DFT results

r²SCAN predicts that Ir (fcc) sigma-3 (111)[1-10] symmetric tilt grain boundary containing H (1 solute atom per 0.77 nm²) (remark: not checked against measurements) has a surface segregation energy from an interstitial site in bulk Ir, solute at its most stable site on either fracture surface (negative if bound) of -1.63 eV.